## Y2Ta2O9 in C2/m, No. 12
MACE-MPA-0 (machine-learned potential) results
ΔE_f: -2.98 eV per atom

## GaSbI in P-3m1, No. 164
vdW-DF-C09 results
ΔE_f: -0.22 eV per atom

## Ru3PtNi3Ge4 in P3m1, No. 156, (0001) in-plane biaxial strain of -0.75%
DFT (r2SCAN) results
N(E) within ~0.4 eV of E_F: 0.666 states/eV per atom

## GaAl2Sb3 in P3m1, No. 156
HSE06@PBE results
theoretical E_gap: 0.94 eV